Computed values

Formula	System	Functional	Remark	Optical (conductivity) effective mass of electrons [m_0]	Unscreened Drude plasma energy [eV]
InGaZnO₄ (R3m) containing 1.4×10²¹ cm⁻³ of I_O defects (2.78% of O sites)	Ga and Zn in separate layers, periodic neutral dopants, site beside 1 Ga and 3 Zn, undoped r2SCAN lattice, no SOC	LAK on r2SCAN geometries	the same calculation in HSE06 missed its lab check	0.466	2.01